Calculated properties

We ran LDA on ordered Sc0.5In0.5N [No. 166] (-1.5% axial strain in the [0001] direction) and found that its calculated electronic band gap is 1.90 eV. We ran GW (G0W0@LDA) on cubic BaCl2 [No. 225] and found that its calculated electronic band gap is 7.83 eV. We ran B3LYP on NaAuTe [P63/mmc] (-0.5% uniaxial strain along [0001]) and found that its calculated electronic band gap is 0.59 eV. When ordered Sn0.25Ge0.25Si0.5O2 [No. 71] is calculated with GGA-PBEsol, the bulk modulus B_0 is 248 GPa.